Simulation summary

## 4H-SiC (P63mc) with Mn on 6.25% of the C sites (3.0×10²¹ cm⁻³), periodic array of neutral dopants, site beside 4 Si (hexagonal), at the undoped r2SCAN lattice, site symmetry m, no spin-orbit coupling
LAK on r2SCAN geometries results
remark: not checked against measurements; another form is close in energy, and other methods may prefer it
computed mean energy of the minority-spin Mn d level in the gap (above the valence band edge): 1.17 eV
computed bottom of the minority-spin Mn d level in the gap (above the valence band edge): -0.20 eV
computed top of the minority-spin Mn d level in the gap (above the valence band edge): 2.09 eV
filling of the minority-spin Mn d level in the gap: 100 %
share on Mn of the minority-spin Mn d level in the gap: 63 %